Computed values

Within r2SCAN+rVV10, Fm3̄m Ar (110) with a P2₁3 RuSi (110) overlayer is found to have an ideal work of separation of 0.106 J m-2, a shortest nearest-neighbor distance across the interface of 3.72 Å and an interface dipole potential of 0.171 eV.
P4/nmm SnO (001) with a C2/m Sb₂AsS₂ (201̄) overlayer was studied in r2SCAN+rVV10, where its ideal work of separation equals 0.339 J m-2, its shortest nearest-neighbor distance across the interface equals 3.44 Å and its interface dipole potential equals 0.278 eV.
Within r2SCAN+rVV10, Fm3̄m NdN (100) with a P6/mmm YSi₂ (101̄0) overlayer is found to have a shortest nearest-neighbor distance across the interface of 1.76 Å and an interface dipole potential of 1.76 eV.
Within r²SCAN, the MgEr₂Si₂ (2 1 1) surface [#127] is found to have a WF of 3.6 eV.
Within r2SCAN+rVV10, P3̄m1 La₂O₂Se (0001) with an Im3̄m Nb (111) overlayer (remark: this method failed a lab check: work of separation) is found to have an ideal work of separation of 1.81 J m-2.
I4₁/amd TiO₂ (101) with a Fm3̄m Rh (110) overlayer, coincidence cell 2 was studied in r2SCAN+rVV10, where its shortest nearest-neighbor distance across the interface equals 2.01 Å and its interface dipole potential equals -0.563 eV.
Within r2SCAN+rVV10, P4mm BaTiO₃ (100) with a P4̄2₁m BaTe₃ (001) overlayer is found to have an ideal work of separation of 0.331 J m-2 and a shortest nearest-neighbor distance across the interface of 3.03 Å.
Within r2SCAN+rVV10 with HSE06 band edges, P-3m1 Hf2N2S(01-11) on R-3c Al2O3(01-12) is found to have a VBO (Hf₂N₂S relative to Al₂O₃) of 2.65 eV and a CBO (Hf₂N₂S relative to Al₂O₃) of -3.80 eV.
P6₃mc PbI₂ (0001) [4H polytype] with an I4/mcm V₅Si₃ (110) overlayer was studied in r2SCAN+rVV10, where its shortest nearest-neighbor distance across the interface equals 2.73 Å and its interface dipole potential equals -0.0359 eV.
Fm3̄m TaN (100) on Pca2₁ ZrO₂ (100) was studied in r2SCAN+rVV10 with HSE06 band edges (remark: this method failed a lab check: a barrier's change between two metals on one substrate), where its n-type SBH equals 1.00 eV and its p-type SBH equals 4.50 eV.
Within r2SCAN+rVV10 with HSE06 band edges, P6₃mc InN (0001)A on P3̄m1 Li₂CeN₂ (0001) is found to have a VBO (InN relative to Li₂CeN₂) of -0.170 eV and a CBO (InN relative to Li₂CeN₂) of -2.16 eV.
a bilayer with GaSe on top of BiI₃ was studied in r2SCAN+rVV10 with HSE06 band edges, where its CBO (GaSe relative to BiI₃) equals 1.29 eV.